First-principles data

1. FeInO3 (R-3): r2SCAN+U 11 component of the elastic stiffness tensor in Voigt notation 325 GPa, 12 component of the elastic stiffness tensor in Voigt notation 164 GPa, 13 component of the elastic stiffness tensor in Voigt notation 129 GPa, 33 component of the elastic stiffness tensor in Voigt notation 270 GPa, 44 component of the elastic stiffness tensor in Voigt notation 74.2 GPa, 14 component of the elastic stiffness tensor in Voigt notation 9.8 GPa
2. TiMnSn (P63/mmc): DFT-r2SCAN abs(C_Q) for Mn 24.6 MHz, highest Mn NQR frequency 7.39 MHz, EFG tensor eigenvalue V_zz for Sn 10.8 ×10²¹ V/m², tin electric field gradient (EFG) asymmetry parameter 0.00